Relaxed structures from a DFT study of S on Ge's site next to interstitial O in Ge (Fd-3m)

They can include metastable forms and reference structures, such as a clean host or a free molecule. Learned potentials proposed many of the starting structures, and made any amorphous part.

A periodic cell (Ge255OS), relaxed in HSE06:
257
Lattice="-11.372 11.372 11.372 11.372 -11.372 11.372 11.372 11.372 -11.372" pbc="T T T"
Ge 8.533 8.536 -8.523
Ge 9.955 9.963 -7.097
Ge 7.108 12.803 -7.1
Ge 11.378 8.527 -5.69
Ge 8.532 11.39 -5.67
Ge 7.115 4.262 -4.26
Ge 9.958 7.104 -4.268
Ge 7.115 9.903 -4.317
Ge 7.046 15.685 -4.25
Ge 4.298 7.108 -4.236
Ge 11.381 5.683 -2.85
Ge 5.652 11.28 -2.937
Ge 2.855 2.839 -2.823
Ge 14.211 2.84 -2.84
Ge 5.706 5.68 -2.824
Ge 8.532 8.523 -2.849
Ge 8.434 14.238 -2.817
Ge 4.168 15.657 -1.563
Ge 7.06 12.66 -1.524
Ge 1.418 1.426 -1.412
Ge 18.478 1.421 -1.416
Ge 4.272 4.264 -1.409
Ge 9.954 4.263 -1.427
Ge 15.633 4.262 -1.419
Ge 1.419 7.102 -1.413
Ge 7.119 7.106 -1.413
Ge 12.793 7.106 -1.422
Ge 4.254 9.934 -1.429
Ge 9.949 9.95 -1.424
Ge 1.427 18.484 -1.427
Ge 5.492 14.051 -0.297
Ge 2.839 0.004 -0.004
Ge 14.217 0.002 0.001
Ge 19.904 0.001 0.003
Ge -0.003 2.847 0.005
Ge 5.686 2.836 0.003
Ge 11.37 2.841 -0.002
Ge 17.058 2.845 0.003
Ge 2.843 5.684 0.007
Ge 8.532 5.682 0.003
Ge 14.214 5.686 0.002
Ge -0.002 8.528 0.004
Ge 5.682 8.523 -0.001
Ge 11.369 8.527 -0.003
Ge 2.841 11.371 -0.008
Ge 8.509 11.363 -0.009
Ge 2.846 17.045 -0.015
Ge 0.005 19.9 0
O 6.783 15.183 0.207
Ge 1.425 -1.419 1.421
Ge 12.792 -1.42 1.424
Ge 18.482 -1.419 1.424
Ge -1.422 1.424 1.427
Ge 4.258 1.419 1.424
Ge 9.939 1.42 1.409
Ge 15.637 1.423 1.425
Ge 1.418 4.265 1.429
Ge 7.097 4.264 1.42
Ge 12.79 4.264 1.418
Ge -1.423 7.109 1.428
Ge 4.261 7.107 1.427
Ge 9.948 7.107 1.419
Ge 15.637 7.104 1.424
Ge 7.104 9.942 1.423
Ge 12.797 9.94 1.419
Ge 1.422 9.951 1.42
Ge -1.419 12.796 1.422
Ge 4.261 12.795 1.426
Ge 9.956 12.772 1.418
Ge 1.419 15.644 1.414
Ge -1.417 18.485 1.424
Ge 8.49 -2.822 2.83
Ge 14.225 -2.841 2.844
Ge 0.002 0.001 2.844
Ge 5.686 -0.01 2.831
Ge 11.366 0.007 2.831
Ge 17.066 0.007 2.846
Ge -2.842 2.847 2.848
Ge 2.838 2.843 2.849
Ge 8.516 2.839 2.831
Ge 14.213 2.846 2.84
Ge -0.002 5.688 2.85
Ge 11.365 5.686 2.836
Ge 2.842 8.531 2.848
Ge 8.526 8.523 2.844
Ge 14.214 8.526 2.843
Ge 0.007 11.378 2.843
Ge 5.696 11.375 2.844
Ge 11.375 11.355 2.846
Ge 2.848 14.232 2.837
Ge 0.001 17.059 2.843
Ge 5.677 5.684 2.85
Ge -2.842 8.53 2.851
Ge 9.929 4.265 4.243
Ge 4.306 15.645 4.239
Ge 7.125 -4.219 4.325
Ge 4.262 -1.423 4.256
Ge 9.958 -1.426 4.253
Ge 15.643 -1.42 4.255
Ge 1.415 1.425 4.274
Ge 7.102 1.414 4.255
Ge 12.785 1.422 4.253
Ge -1.431 4.275 4.272
Ge 4.251 4.264 4.277
Ge 15.629 4.268 4.264
Ge -4.268 7.112 4.274
Ge 1.414 7.113 4.273
Ge 7.103 7.105 4.267
Ge 12.785 7.105 4.254
Ge 9.949 9.94 4.268
Ge -1.418 9.958 4.266
Ge 4.265 9.956 4.266
Ge -4.258 12.799 4.259
Ge 1.432 12.802 4.264
Ge 7.108 12.76 4.316
Ge -1.418 15.635 4.263
Ge 1.431 18.48 4.254
Ge 12.879 -4.246 4.35
Ge 8.543 -5.683 5.712
Ge 14.269 -5.696 5.738
Ge 17.059 -2.874 5.653
Ge 5.68 -2.811 5.716
Ge 11.378 -2.838 5.696
Ge 2.842 -0.001 5.684
Ge 8.527 -0.004 5.68
Ge 14.204 -0.008 5.667
Ge 5.686 2.839 5.683
Ge 11.341 2.84 5.654
Ge 17.052 2.849 5.688
Ge -0.013 2.851 5.693
Ge -2.852 5.687 5.701
Ge 2.824 5.689 5.705
Ge 8.526 5.685 5.685
Ge 14.204 5.695 5.674
Ge -0.012 8.528 5.696
Ge 5.685 8.53 5.687
Ge 11.372 8.525 5.686
Ge 8.539 11.345 5.715
Ge -2.846 11.379 5.679
Ge 2.843 11.374 5.688
Ge -5.676 14.212 5.69
Ge 0.003 14.215 5.685
Ge 5.693 14.22 5.696
Ge -2.839 17.054 5.686
Ge 2.863 17.061 5.669
Ge 7.11 -7.104 7.121
Ge 12.82 -7.105 7.141
Ge 4.264 -4.261 7.111
Ge 9.96 -4.255 7.125
Ge 1.418 -1.418 7.106
Ge 7.11 -1.404 7.124
Ge 12.792 -1.415 7.113
Ge 4.262 1.424 7.104
Ge 9.947 1.419 7.1
Ge 15.617 1.413 7.08
Ge -1.432 1.461 7.147
Ge 1.388 4.267 7.136
Ge 7.106 4.262 7.105
Ge 12.749 4.269 7.054
Ge 4.263 7.108 7.11
Ge 9.948 7.106 7.108
Ge 15.625 7.106 7.099
Ge -1.48 7.157 7.125
Ge 7.105 9.936 7.125
Ge -4.265 9.961 7.097
Ge 1.415 9.952 7.107
Ge 12.788 9.951 7.108
Ge -7.108 12.799 7.107
Ge -1.42 12.792 7.104
Ge 4.262 12.796 7.11
Ge 1.435 15.636 7.096
Ge 8.53 -8.53 8.538
Ge 5.682 -5.683 8.536
Ge 11.373 -5.688 8.54
Ge 14.205 -2.855 8.529
Ge 2.839 -2.84 8.532
Ge 8.525 -2.84 8.538
Ge -0.003 0.005 8.533
Ge 5.684 0.012 8.539
Ge 11.363 -0.002 8.531
Ge 2.84 2.843 8.531
Ge 8.529 2.842 8.526
Ge 14.141 2.831 8.454
Ge -0.043 5.74 8.543
Ge 5.688 5.686 8.528
Ge 11.373 5.687 8.525
Ge 2.844 8.534 8.526
Ge 8.532 8.522 8.538
Ge -5.694 11.373 8.517
Ge -0.013 11.362 8.532
Ge 5.687 11.374 8.531
Ge -2.84 14.21 8.531
Ge -5.677 5.778 8.568
Ge -2.971 8.49 8.566
Ge 12.782 1.422 9.942
Ge 4.269 4.261 9.948
Ge 9.952 4.267 9.946
Ge -1.478 9.932 9.905
Ge -7.115 9.96 9.946
Ge -4.27 12.788 9.945
Ge 1.413 12.786 9.949
Ge 9.947 -7.106 9.958
Ge 7.109 -4.268 9.956
Ge 4.278 -1.433 9.951
Ge 9.948 -1.423 9.956
Ge 1.458 1.386 9.951
Ge 7.112 1.424 9.954
Ge -1.355 4.182 9.968
Ge 1.437 7.105 9.956
Ge 7.109 7.104 9.955
Ge 9.952 9.949 9.956
Ge 4.265 9.951 9.953
Ge -4.094 6.907 10.123
Ge -5.642 8.494 11.244
Ge 0.009 8.562 11.323
Ge 8.529 -5.685 11.378
Ge 5.693 -2.849 11.379
Ge 2.867 -0.022 11.381
Ge 8.53 0 11.377
Ge 0.066 2.793 11.405
Ge 5.689 2.842 11.371
Ge 11.371 2.844 11.37
Ge 2.856 5.681 11.377
Ge 8.533 5.688 11.373
Ge 5.69 8.532 11.372
Ge -2.848 11.364 11.366
S -2.061 5.238 12.025
Ge -7.088 7.152 12.719
Ge -4.309 9.935 12.74
Ge 7.106 -7.106 12.799
Ge 7.111 -1.423 12.799
Ge 4.277 1.417 12.796
Ge 1.451 4.265 12.818
Ge 7.112 4.262 12.785
Ge 4.272 7.109 12.794
Ge -1.227 7.197 12.955
Ge -3.977 4.424 13.09
Ge 5.687 -5.684 14.221
Ge 5.691 -0.001 14.219
Ge 2.864 2.835 14.229
Ge 8.53 2.847 14.211
Ge 5.691 5.676 14.205
Ge -5.674 5.812 14.235
Ge -8.518 8.519 14.196
Ge 0.123 5.689 14.332
Ge -2.738 2.764 14.353
Ge 4.264 -1.422 15.633
Ge 1.425 1.417 15.638
Ge 4.282 4.263 15.646
Ge 7.115 7.089 15.619
Ge -1.355 4.272 15.71
Ge 5.676 -2.836 17.06
Ge 2.844 -0.003 17.059
Ge 0.042 2.832 17.106
Ge -1.418 1.417 18.496
Ge 2.843 -2.835 19.891
Ge 0.003 -0.002 19.91

A periodic cell (Ge255OS, charge +2), relaxed in r2SCAN:
257
Lattice="-11.3521 11.3521 11.3521 11.3521 -11.3521 11.3521 11.3521 11.3521 -11.3521" pbc="T T T"
Ge 8.518 8.52 -8.517
Ge 7.097 7.098 -7.099
Ge 12.767 7.093 -7.094
Ge 9.936 9.937 -7.093
Ge 7.098 12.775 -7.093
Ge 8.507 5.685 -5.668
Ge 14.186 5.677 -5.678
Ge 5.684 8.523 -5.685
Ge 11.354 8.517 -5.678
Ge 8.519 11.357 -5.679
Ge 5.678 14.193 -5.678
Ge 12.771 4.258 -4.257
Ge 9.938 7.096 -4.257
Ge 15.603 7.098 -4.26
Ge 7.099 9.937 -4.259
Ge 4.258 12.777 -4.257
Ge 4.259 18.441 -4.26
Ge 8.519 2.841 -2.838
Ge 14.187 2.839 -2.838
Ge 5.675 5.712 -2.838
Ge 11.356 5.679 -2.838
Ge 17.018 5.675 -2.845
Ge 2.874 8.514 -2.838
Ge 8.526 8.524 -2.846
Ge 5.686 11.365 -2.846
Ge 2.84 14.195 -2.838
Ge 12.774 1.422 -1.414
Ge 4.294 4.213 -1.443
Ge 9.943 4.254 -1.422
Ge 15.605 4.259 -1.42
Ge 7.121 7.1 -1.419
Ge 12.774 7.098 -1.422
Ge 9.94 9.937 -1.418
Ge 4.261 9.96 -1.419
Ge 7.099 12.779 -1.418
Ge 4.26 15.612 -1.422
Ge 1.42 18.444 -1.42
Ge 8.509 0.005 0.009
Ge 14.188 -0.001 0.004
Ge 5.692 2.836 0.041
Ge 11.356 2.835 0.002
Ge 17.019 2.834 -0.004
Ge 8.532 5.676 -0.003
Ge 14.19 5.678 0.001
Ge -0.003 8.531 0.041
Ge 11.359 8.516 -0.003
Ge 5.729 8.567 -0.035
Ge 2.837 11.37 -0.003
Ge 8.529 11.368 -0.006
Ge -0.004 14.194 0.002
Ge 5.678 14.197 -0.003
Ge 2.839 17.028 0.001
S 3.006 5.845 0.093
O 1.008 3.852 0.169
Ge 12.77 -1.42 1.421
Ge 4.257 1.392 1.402
Ge 9.939 1.416 1.422
Ge 15.607 1.416 1.421
Ge 21.261 1.396 1.438
Ge 12.775 4.248 1.415
Ge 7.127 4.26 1.428
Ge 18.431 4.253 1.42
Ge 9.945 7.094 1.416
Ge 1.421 9.966 1.428
Ge 7.12 9.959 1.43
Ge -1.423 12.777 1.422
Ge 4.256 12.783 1.416
Ge 1.41 15.614 1.415
Ge -1.422 18.445 1.421
Ge 1.415 21.269 1.42
Ge 4.382 7.221 1.504
Ge 1.658 4.497 1.653
Ge 8.516 -2.84 2.839
Ge 14.192 -2.837 2.837
Ge 0.01 -0.002 2.835
Ge 5.677 -0.013 2.84
Ge 11.355 -0.006 2.844
Ge 17.033 0.005 2.835
Ge 14.191 2.831 2.842
Ge 11.356 5.662 2.827
Ge 17.02 5.676 2.84
Ge 8.526 8.514 2.829
Ge 5.675 11.365 2.829
Ge -2.844 14.193 2.844
Ge 2.823 14.194 2.827
Ge -0.007 17.029 2.842
Ge 2.837 19.858 2.84
Ge 2.956 2.826 2.902
Ge 8.527 2.827 2.85
Ge 5.713 5.654 2.867
Ge -0.012 5.795 2.903
Ge 2.816 8.552 2.868
Ge -0.012 11.366 2.85
Ge 12.775 7.074 4.237
Ge 9.938 9.928 4.247
Ge 7.09 12.777 4.247
Ge 4.235 15.614 4.237
Ge 7.101 -4.253 4.263
Ge 4.255 -1.424 4.256
Ge 9.932 -1.422 4.26
Ge 15.611 -1.416 4.253
Ge 1.413 1.438 4.255
Ge 7.095 1.413 4.257
Ge 12.77 1.411 4.265
Ge -1.401 4.252 4.256
Ge 4.309 4.27 4.33
Ge 9.94 4.255 4.259
Ge 15.607 4.253 4.258
Ge 1.431 7.148 4.33
Ge 7.113 7.115 4.269
Ge -1.425 9.934 4.257
Ge 4.276 9.952 4.269
Ge -4.261 12.77 4.26
Ge 1.416 12.779 4.259
Ge -1.427 15.609 4.264
Ge 11.348 8.478 5.64
Ge 5.639 14.187 5.639
Ge 8.521 -5.68 5.683
Ge 5.676 -2.84 5.679
Ge 11.354 -2.846 5.678
Ge 2.847 0.008 5.669
Ge 8.515 -0.005 5.678
Ge 14.198 -0.007 5.684
Ge 0.008 2.847 5.689
Ge 5.714 2.827 5.716
Ge 11.357 2.835 5.68
Ge -2.831 5.685 5.669
Ge 2.845 5.684 5.707
Ge 8.521 5.668 5.68
Ge 14.19 5.672 5.674
Ge -5.679 8.515 5.679
Ge 5.676 8.515 5.685
Ge -0.012 8.553 5.716
Ge 8.498 11.337 5.651
Ge -2.844 11.354 5.678
Ge 2.83 11.359 5.68
Ge -0.003 14.195 5.68
Ge 12.775 9.877 7.04
Ge 7.038 15.614 7.039
Ge 9.947 -4.253 7.118
Ge 15.609 -4.257 7.072
Ge 1.418 -1.411 7.088
Ge 7.094 -1.419 7.095
Ge 12.76 -1.426 7.102
Ge -1.419 1.42 7.097
Ge 4.26 1.417 7.104
Ge 9.931 1.42 7.093
Ge -4.249 4.257 7.088
Ge 1.422 4.26 7.113
Ge 7.114 4.259 7.118
Ge 12.772 4.257 7.096
Ge -1.421 7.099 7.104
Ge 4.264 7.103 7.115
Ge 9.935 7.092 7.093
Ge -4.258 9.932 7.095
Ge 7.094 9.933 7.097
Ge 1.421 9.953 7.118
Ge 9.911 12.749 7.064
Ge -7.091 12.785 7.118
Ge -1.418 12.769 7.093
Ge 4.253 12.774 7.093
Ge -4.265 15.598 7.102
Ge 11.314 11.25 8.417
Ge 8.411 14.153 8.416
Ge 14.115 -8.529 8.533
Ge 11.337 -5.751 8.534
Ge 2.837 -2.832 8.509
Ge 8.51 -2.842 8.519
Ge 0.005 0.004 8.512
Ge 5.679 -0.005 8.521
Ge 11.354 0.006 8.514
Ge -2.834 2.843 8.512
Ge 2.842 2.835 8.522
Ge 8.526 2.835 8.528
Ge -5.67 5.676 8.509
Ge -0.004 5.68 8.522
Ge 5.677 5.67 8.524
Ge 11.353 5.673 8.515
Ge -2.843 8.518 8.521
Ge 2.831 8.515 8.524
Ge 8.5 8.497 8.51
Ge 14.189 8.505 8.507
Ge -5.681 11.348 8.519
Ge 5.658 11.339 8.51
Ge -0.004 11.365 8.528
Ge 9.783 -7.144 9.829
Ge 7.085 -4.258 9.931
Ge 12.727 -4.22 9.909
Ge 4.255 -1.419 9.933
Ge 9.936 -1.42 9.92
Ge 1.419 1.419 9.936
Ge 7.1 1.414 9.935
Ge 12.767 1.429 9.931
Ge -1.42 4.258 9.936
Ge 4.258 4.253 9.939
Ge 9.935 4.26 9.938
Ge -4.258 7.093 9.933
Ge 1.414 7.097 9.939
Ge 7.089 7.088 9.939
Ge -7.097 9.924 9.931
Ge -1.424 9.939 9.935
Ge 4.249 9.928 9.939
Ge 9.919 9.909 9.924
Ge -4.258 12.775 9.92
Ge 7.07 12.757 9.924
Ge 11.133 -8.732 11.063
Ge 8.492 -5.698 11.339
Ge 11.347 8.505 11.348
Ge -8.536 11.331 11.339
Ge 8.501 11.34 11.339
Ge 5.67 -2.839 11.352
Ge 2.839 0 11.352
Ge 8.519 -0.005 11.361
Ge 0.003 2.842 11.351
Ge 5.68 2.834 11.356
Ge -2.838 5.678 11.353
Ge 2.838 5.676 11.354
Ge 8.512 5.674 11.356
Ge -5.677 8.509 11.352
Ge -0.005 8.518 11.356
Ge 5.671 8.509 11.352
Ge 4.255 -4.254 12.774
Ge 9.906 -4.257 12.754
Ge 1.422 -1.418 12.77
Ge 7.089 -1.418 12.769
Ge -1.411 1.427 12.775
Ge 4.257 1.418 12.771
Ge -4.257 4.261 12.77
Ge 1.42 4.258 12.771
Ge 7.094 4.256 12.773
Ge -7.092 7.093 12.774
Ge -1.42 7.095 12.771
Ge 4.255 7.093 12.773
Ge -4.257 9.927 12.769
Ge 7.088 9.927 12.768
Ge 8.511 -8.503 14.188
Ge 2.837 -2.834 14.194
Ge 8.5 -2.836 14.192
Ge 0.003 -0.001 14.186
Ge 5.673 0.002 14.191
Ge -2.84 2.842 14.186
Ge 2.838 2.838 14.187
Ge -5.672 5.676 14.194
Ge 0 5.676 14.187
Ge 5.677 5.678 14.189
Ge 7.089 -4.259 15.608
Ge 4.26 -1.412 15.615
Ge 1.421 1.417 15.605
Ge -1.421 4.26 15.605
Ge 4.257 4.256 15.605
Ge 1.418 7.095 15.605
Ge 2.834 0.007 17.035
Ge -0.016 2.823 17.014
Ge 5.667 2.84 17.03
Ge 2.833 5.672 17.02
Ge 1.407 4.246 18.425
Ge 1.371 1.27 21.182

A periodic cell (Ge255OS), relaxed in r2SCAN:
257
Lattice="-11.3521 11.3521 11.3521 11.3521 -11.3521 11.3521 11.3521 11.3521 -11.3521" pbc="T T T"
Ge 8.517 8.521 -8.51
Ge 9.937 9.946 -7.087
Ge 7.095 12.781 -7.09
Ge 11.357 8.513 -5.682
Ge 8.515 11.37 -5.663
Ge 7.102 4.255 -4.254
Ge 9.939 7.092 -4.262
Ge 7.102 9.884 -4.312
Ge 4.29 7.097 -4.229
Ge 7.034 15.654 -4.245
Ge 5.641 11.259 -2.935
Ge 2.849 2.834 -2.819
Ge 14.185 2.836 -2.836
Ge 5.695 5.671 -2.82
Ge 11.36 5.674 -2.846
Ge 8.516 8.509 -2.845
Ge 8.42 14.211 -2.815
Ge 4.159 15.629 -1.559
Ge 7.047 12.636 -1.526
Ge 1.414 1.425 -1.41
Ge 18.445 1.419 -1.414
Ge 4.263 4.257 -1.408
Ge 9.936 4.256 -1.425
Ge 15.605 4.256 -1.418
Ge 1.415 7.09 -1.412
Ge 7.106 7.095 -1.412
Ge 12.77 7.094 -1.421
Ge 4.245 9.917 -1.427
Ge 9.931 9.934 -1.423
Ge 5.484 14.026 -0.3
Ge 2.832 0.005 -0.005
Ge 14.193 0.004 -0.001
Ge 19.868 0.001 0.002
Ge -0.005 2.843 0.003
Ge 5.675 2.832 0.002
Ge 11.35 2.837 -0.004
Ge 17.027 2.841 0.002
Ge 2.837 5.674 0.006
Ge 8.516 5.673 0.001
Ge 14.188 5.677 0
Ge -0.001 8.515 0.002
Ge 5.672 8.509 -0.003
Ge 11.348 8.513 -0.005
Ge 8.493 11.344 -0.011
Ge 2.838 11.355 -0.008
Ge 2.839 17.016 -0.016
Ge 0.003 19.866 -0.002
O 6.791 15.159 0.183
Ge 1.421 -1.415 1.416
Ge 12.771 -1.414 1.42
Ge 18.449 -1.416 1.42
Ge -1.421 1.423 1.422
Ge 4.249 1.418 1.42
Ge 9.921 1.419 1.406
Ge 15.609 1.422 1.421
Ge 1.415 4.259 1.424
Ge 7.084 4.257 1.416
Ge 12.766 4.257 1.415
Ge -1.42 7.098 1.424
Ge 4.253 7.096 1.423
Ge 9.929 7.095 1.414
Ge 15.609 7.093 1.42
Ge 1.42 9.936 1.416
Ge 7.09 9.925 1.42
Ge 12.774 9.923 1.415
Ge -1.417 12.774 1.418
Ge 4.257 12.777 1.426
Ge 9.938 12.75 1.413
Ge 1.416 15.616 1.41
Ge -1.416 18.453 1.42
Ge 8.476 -2.815 2.827
Ge 14.2 -2.835 2.838
Ge 0.001 0.002 2.837
Ge 5.674 -0.009 2.825
Ge 11.345 0.008 2.825
Ge 17.036 0.008 2.839
Ge -2.838 2.843 2.841
Ge 2.832 2.838 2.842
Ge 8.5 2.835 2.825
Ge 14.187 2.842 2.834
Ge -0.003 5.679 2.843
Ge 5.666 5.675 2.844
Ge 11.344 5.677 2.829
Ge -2.837 8.515 2.845
Ge 2.836 8.518 2.841
Ge 8.51 8.509 2.838
Ge 14.188 8.511 2.837
Ge 11.354 11.335 2.84
Ge 0.006 11.358 2.836
Ge 5.686 11.355 2.839
Ge 2.842 14.208 2.832
Ge 0 17.029 2.837
Ge 4.254 -1.42 4.248
Ge 9.94 -1.42 4.246
Ge 15.616 -1.416 4.246
Ge 7.089 1.412 4.246
Ge 12.762 1.421 4.244
Ge 9.911 4.258 4.234
Ge 12.761 7.093 4.245
Ge 4.295 15.618 4.232
Ge 1.427 18.448 4.245
Ge 7.111 -4.214 4.313
Ge 12.857 -4.237 4.344
Ge 1.413 1.422 4.264
Ge -1.429 4.268 4.263
Ge 4.243 4.257 4.268
Ge 15.6 4.261 4.255
Ge -4.262 7.1 4.265
Ge 1.41 7.101 4.264
Ge 7.089 7.093 4.258
Ge -1.417 9.942 4.258
Ge 4.257 9.939 4.258
Ge 9.93 9.923 4.26
Ge 7.095 12.739 4.308
Ge -4.251 12.777 4.251
Ge 1.428 12.779 4.256
Ge -1.417 15.608 4.254
Ge 17.028 -2.869 5.641
Ge 11.32 2.836 5.643
Ge 8.527 -5.672 5.701
Ge 14.244 -5.686 5.728
Ge 5.669 -2.807 5.703
Ge 11.357 -2.832 5.686
Ge 2.836 -0.001 5.673
Ge 8.511 -0.002 5.67
Ge 14.178 -0.007 5.655
Ge -0.013 2.846 5.681
Ge 5.675 2.835 5.671
Ge 17.02 2.844 5.676
Ge -2.848 5.678 5.69
Ge 2.819 5.68 5.692
Ge 8.51 5.675 5.673
Ge 14.177 5.686 5.662
Ge -0.014 8.514 5.684
Ge 5.674 8.515 5.676
Ge 11.352 8.51 5.675
Ge 8.523 11.326 5.704
Ge -2.843 11.36 5.668
Ge 2.837 11.354 5.677
Ge -5.667 14.188 5.679
Ge 0.002 14.19 5.674
Ge 5.682 14.196 5.685
Ge -2.835 17.024 5.674
Ge 2.856 17.032 5.659
Ge 12.726 4.262 7.04
Ge 7.097 -7.092 7.107
Ge 12.797 -7.092 7.128
Ge 4.256 -4.253 7.098
Ge 9.941 -4.247 7.11
Ge 1.415 -1.416 7.092
Ge 7.096 -1.402 7.109
Ge 12.769 -1.411 7.1
Ge 4.255 1.421 7.09
Ge 9.929 1.418 7.087
Ge 15.588 1.411 7.066
Ge -1.429 1.457 7.131
Ge 1.386 4.259 7.12
Ge 7.093 4.255 7.091
Ge -1.476 7.142 7.111
Ge 4.255 7.096 7.096
Ge 9.93 7.094 7.094
Ge 15.597 7.093 7.085
Ge -4.256 9.943 7.085
Ge 1.411 9.934 7.094
Ge 7.092 9.919 7.111
Ge 12.765 9.934 7.094
Ge -1.419 12.77 7.091
Ge 4.253 12.774 7.097
Ge 1.431 15.609 7.082
Ge 14.115 2.827 8.437
Ge 8.514 -8.515 8.522
Ge 5.671 -5.673 8.52
Ge 11.352 -5.678 8.524
Ge 2.833 -2.834 8.516
Ge 8.509 -2.834 8.522
Ge 14.179 -2.85 8.513
Ge -0.004 0.005 8.516
Ge 5.673 0.011 8.522
Ge 11.343 -0.001 8.516
Ge 2.835 2.839 8.514
Ge 8.513 2.838 8.511
Ge -0.043 5.726 8.527
Ge 5.677 5.677 8.512
Ge 11.352 5.677 8.508
Ge 2.838 8.519 8.51
Ge 8.516 8.507 8.522
Ge -0.014 11.342 8.516
Ge -5.685 11.352 8.501
Ge 5.676 11.354 8.515
Ge -2.836 14.185 8.515
Ge -5.669 5.762 8.55
Ge -2.961 8.474 8.551
Ge 9.928 -7.093 9.939
Ge 7.095 -4.259 9.938
Ge 4.27 -1.43 9.932
Ge 9.929 -1.42 9.937
Ge 1.455 1.384 9.931
Ge 7.099 1.422 9.935
Ge 12.76 1.42 9.924
Ge -1.352 4.171 9.946
Ge 4.26 4.254 9.929
Ge 9.934 4.26 9.928
Ge 1.432 7.092 9.938
Ge 7.096 7.092 9.935
Ge 12.775 7.1 9.926
Ge -7.103 9.944 9.928
Ge -1.474 9.915 9.889
Ge 4.256 9.934 9.934
Ge 9.934 9.932 9.938
Ge -4.264 12.766 9.927
Ge 1.41 12.764 9.931
Ge -4.101 6.905 10.096
Ge -5.636 8.481 11.229
Ge 5.679 2.837 11.349
Ge 11.35 2.84 11.349
Ge 0.011 8.549 11.305
Ge -2.844 11.345 11.345
Ge 8.513 -5.673 11.357
Ge 5.681 -2.843 11.358
Ge 2.861 -0.021 11.36
Ge 8.514 0.001 11.356
Ge 0.066 2.787 11.383
Ge 2.85 5.672 11.356
Ge 8.517 5.679 11.351
Ge 5.679 8.517 11.351
S -2.073 5.255 11.988
Ge -7.079 7.139 12.697
Ge -4.301 9.919 12.718
Ge 7.093 -7.092 12.775
Ge 7.098 -1.42 12.775
Ge 4.269 1.414 12.772
Ge 1.449 4.257 12.795
Ge 7.099 4.255 12.76
Ge 4.263 7.097 12.77
Ge -1.218 7.191 12.939
Ge -3.971 4.416 13.063
Ge 5.676 -5.673 14.194
Ge 5.681 -0.001 14.194
Ge 2.859 2.83 14.204
Ge 8.514 2.843 14.184
Ge 5.68 5.666 14.178
Ge -5.668 5.797 14.206
Ge -8.506 8.506 14.171
Ge -2.735 2.759 14.326
Ge 0.125 5.679 14.31
Ge 4.256 -1.42 15.604
Ge 1.422 1.414 15.61
Ge 4.274 4.256 15.618
Ge 7.102 7.076 15.589
Ge -1.354 4.264 15.683
Ge 5.666 -2.831 17.03
Ge 2.839 -0.004 17.029
Ge 0.041 2.826 17.076
Ge 4.256 1.425 18.446
Ge -1.416 1.415 18.463
Ge 2.839 -2.83 19.855
Ge 0.003 -0.002 19.875
